Calculated properties

When phosphorus replacing oxygen (P_O) (site 4 of 4) in MgTa2O6 (magnesium tantalate) (Pmn2_1, orthorhombic) (on 1 of 24 sublattice sites) is calculated with PBEsol, the substitution energy is 6.98 eV. When arsenic replacing tellurium (As_Te) (site 8 of 8) in ordered W0.75Mo0.25Te2 (Pm, monoclinic) (on 1 of 16 sublattice sites) is calculated with PBE+D3(BJ), the substitution energy is 0.39 eV. When carbon replacing phosphorus (C_P) in a sheet of Ge2PBr (in-plane biaxial strain ε = +2%, substitution fraction 1/8) is calculated with MACE-MPA-0 (machine-learned potential), the substitution energy is 1.67 eV. We ran SevenNet-0 (machine-learned potential) on gallium replacing platinum (Ga_Pt) (next to 2 Ge, 2 Ni, 2 Pt and 4 Si) in PtNiGeSi (Pm, monoclinic) (on 1 of 8 sublattice sites) and found that its substitution energy is 1.41 eV. We ran RPBE on Te substituting for P (site 2 of 4) in In3Ga2P4As (Cm) (1 in 12) (remark: doubtful: it includes the strain energy of another functional's geometry) and found that its substitution energy is 0.28 eV. We ran PBEsol on Co substituting for Ni in Pt3NiAl4 (R3) (1 in 4) and found that its substitution energy is 0.62 eV. We ran PBEsol on tin replacing aluminum (Sn_Al) (site 2 of 5) in GaAl5Sb6 (Pm, monoclinic) (on 1 of 10 sublattice sites) (remark: doubtful) and found that its substitution energy is 0.84 eV. We ran LDA on antimony replacing germanium (Sb_Ge) in ordered Ge1.5Si1.5N4 (P-6, hexagonal) (on 1 of 6 sublattice sites) (remark: doubtful: it includes the strain energy of another functional's geometry) and found that its substitution energy is 4.13 eV. We ran r²SCAN on arsenic replacing lead (As_Pb) in Sn2PbSi (P2_1/m, monoclinic) (on 1 of 8 sublattice sites) (remark: doubtful) and found that its substitution energy is -0.18 eV. When Bi substituting for Sn in SnGe7 (P3m1) (1 in 4) is calculated with LDA (remark: doubtful: it includes the strain energy of another functional's geometry), the substitution energy is 0.85 eV. When Bi substituting for Os in LiOsO3 (R-3c) (1 in 8) is calculated with PET-OMAD-S (machine-learned potential), the substitution energy is 0.94 eV. When iodine replacing selenium (I_Se) in ordered Ta0.75Nb0.25S1.75Se0.25 (P3m1, trigonal) (on 1 of 4 sublattice sites) is calculated with PET-OMat-S (machine-learned potential) (remark: doubtful: it includes the strain energy of another functional's geometry), the substitution energy is 0.22 eV. When titanium replacing tantalum (Ti_Ta) in ZrTaC2 (R-3m, rhombohedral) (on 1 of 7 sublattice sites) is calculated with PET-MAD-S 1.6 (machine-learned potential), the substitution energy is -0.66 eV. We ran MACE-MPA-0 (machine-learned potential) on vanadium replacing molybdenum (site 1 of 3) in Mo3ReS8 (Pmm2, orthorhombic) (on 1 of 6 sublattice sites) (remark: doubtful: it includes the strain energy of another functional's geometry) and found that its substitution energy is 0.41 eV. When carbon replacing nitrogen (C_N) (site 2 of 3) in B2NP (Cm, monoclinic) (on 1 of 6 sublattice sites) is calculated with LAK (remark: doubtful: it includes the strain energy of another functional's geometry), the substitution energy is 1.37 eV. When titanium replacing gallium (Ti_Ga) in Ga2AlN3 (Immm, orthorhombic) (on 1 of 10 sublattice sites) is calculated with PBEsol, the substitution energy is -2.03 eV. When silicon replacing nitrogen (Si_N) (next to 3 Al and 3 Y) in ordered YSc0.5Al0.5N2 (R-3m, rhombohedral) (on 1 of 16 sublattice sites) is calculated with PBE, the substitution energy is 3.21 eV. We ran PBE+D3(BJ) on bismuth replacing tin (Bi_Sn) in ordered Sn0.5Ge0.5Se2 (P-3m1, trigonal) (on 1 of 4 sublattice sites) and found that its substitution energy is 0.98 eV. When S substituting for Cl in Sn2SbCl (R-3m) (1 in 7) is calculated with PBE, the substitution energy is 0.60 eV. When N substituting for C (site 4 of 4) in GeSi2C2Sn (P3m1) (1 in 12) is calculated with r²SCAN, the substitution energy is -0.05 eV. When mercury replacing copper (Hg_Cu) (site 1 of 2) in famatinite-type Cu3AsSe4 (on 1 of 12 sublattice sites) is calculated with WC (remark: doubtful: it includes the strain energy of another functional's geometry), the substitution energy is 0.36 eV. We ran PBEsol on phosphorus replacing silicon (P_Si) (next to 3 Si and 1 Sn) in ordered Sn0.25Si0.75 (R3m, rhombohedral) (+3% (0001) biaxial strain ({111} of the parent cubic lattice), 1 out of 21 replaced) and found that its substitution energy is 0.33 eV. When gallium replacing tin (Ga_Sn) in kesterite CZTS (on 1 of 4 sublattice sites) is calculated with SevenNet-0 (machine-learned potential), the substitution energy is -0.78 eV. We ran LDA on copper replacing cobalt (Cu_Co) in CoNi2Si6 (P-3m1, trigonal) (on 1 of 4 sublattice sites) (remark: doubtful: it includes the strain energy of another functional's geometry) and found that its substitution energy is 2.62 eV. We ran PBE+D3(BJ) on selenium replacing bromine (Se_Br) in P-gold(I) bromide (+1.2% (001) epitaxial strain, dopant fraction 1/16) and found that its substitution energy is 1.07 eV. When gold replacing copper (Au_Cu) in Mg3CuO4 (Pm-3m, cubic) (on 1 of 4 sublattice sites) is calculated with PET-MAD-S 1.6 (machine-learned potential), the substitution energy is 2.92 eV. We ran PBEsol on Zn substituting for Hg (next to 3 S and 1 Te) in Hg3S2Te (P3m1) (1 in 12) (remark: doubtful: it includes the strain energy of another functional's geometry) and found that its substitution energy is -0.46 eV. When gallium replacing germanium (Ga_Ge) in ordered ZnSn0.5Ge0.5N2 (Pc, monoclinic) (on 1 of 4 sublattice sites) is calculated with PBE, the substitution energy is 1.11 eV. We ran PBE on Sb substituting for Sn in Ba2TaSnO6 (P4/mmm) (1 in 4) and found that its substitution energy is 0.89 eV. When silicon replacing germanium (Si_Ge) in CdGeO3 (cadmium metagermanate) (R-3c, rhombohedral) (on 1 of 8 sublattice sites) is calculated with LAK (remark: doubtful: it includes the strain energy of another functional's geometry), the substitution energy is -2.13 eV. We ran r²SCAN+rVV10 on titanium replacing antimony (Ti_Sb) (site 1 of 2) in GeSb2S4 (R3m, rhombohedral) (on 1 of 8 sublattice sites) (remark: doubtful: it includes the strain energy of another functional's geometry) and found that its substitution energy is -3.01 eV. When Al substituting for Si in CdZnSiO4 (I212121) (1 in 4) is calculated with PBE+D3 (remark: doubtful: it includes the strain energy of another functional's geometry), the substitution energy is 2.19 eV.